Calculated properties

* ZnNa5SiP (#187): LAK heat of formation -0.20 eV per atom